Calculated properties

When Ba4Pu3MoO12 [Im-3m] is calculated with r2SCAN, the site moments (Mo) is 1.00 μB.
When C10H9NO [P21] is calculated with r2SCAN+rVV10, the hole mass (along b) is 4.3 m_e, the hole mass (at 19° from c) is 20 m_e and the hole mass (at 19° from the normal to the bc plane) is 31 m_e.
We ran r2SCAN on PdMgSr [P-62m] and found that its colour CIELAB (L*) is 83, its colour CIELAB (a*) is 2, its colour CIELAB (b*) is 16 and its colour CIELAB (C*) is 16.
We ran r2SCAN+U on Mo₂PaZnO₈ [I-4] and found that its energy of formation is -2.40 eV per atom.
We ran r2SCAN+rVV10 on RhTe₆I₃ [R-3c] and found that its volume is 34.4 Å³ per atom.
We ran r2SCAN on InPt₈Sr₃ [R3m] and found that its states at the Fermi level is 0.37 per eV per atom.
When Bi₂La₄SbAs [P2/m] is calculated with r2SCAN+rVV10, the mean Bader charge (La) is 1.59 e, the mean Bader charge (Bi) is -1.52 e, the mean Bader charge (Sb) is -1.61 e and the mean Bader charge (As) is -1.72 e.
We ran r2SCAN+rVV10 on CdTmCsBr₆ [P312] and found that its mean electron mass is 0.70 electron masses.
We ran r2SCAN on EuNH₁₁B₂ [Pnma] and found that its mean electron mass is 1.60 electron masses.
We ran r2SCAN on Pd₂NiMg₂Sc₅ [P4/mbm] and found that its mean Bader basin volume (Sc) is 13.8 Å³, its mean Bader basin volume (Mg) is 16.3 Å³, its mean Bader basin volume (Ni) is 31.3 Å³ and its mean Bader basin volume (Pd) is 35.3 Å³.
When Cr₂GeVS₆ [R3] is calculated with r2SCAN, the gap slope with pressure is 1.2 meV/GPa, the theoretical gap slope with log volume is -0.11 eV, the theoretical least direct gap slope with log volume is 0.27 eV, the log moment slope with log volume is 0.51 and the hydrostatic bulk modulus is 95.1 GPa.
When SnAg₂SrGe [I4mm] is calculated with r2SCAN, the field gradient Vzz (Sn) is 3.84 ×10²¹ V/m², the field gradient's asymmetry (Sn) is 0.00, the field gradient Vzz (Ge) is 5.39 ×10²¹ V/m², the field gradient's asymmetry (Ge) is 0.00, the quadrupole coupling size (Ge) is 25.5 MHz and the highest NQR line (Ge) is 4.26 MHz.
When Sc2RhSn [P4/mmm] is calculated with r2SCAN, the theoretical band gap with spin-orbit coupling is 0.00 eV.
When Rh₅MoMg₄ [P4/mmm] is calculated with r2SCAN, the states at the Fermi level per eV per atom of its element (Mo 4d) is 1.29 and the states at the Fermi level per eV per atom of its element (Rh 4d) is 0.56.
When Y₈NTe₄Se₃ [R-3m] is calculated with r2SCAN+rVV10, the mean interband ε2 from 800 to 2500 nm is 24.
When YNiGa3 [Pnma] is calculated with r2SCAN, the nearest neighbours (Ni–Ga) is 2.35 Å and the nearest neighbours (Y–Ga) is 2.95 Å.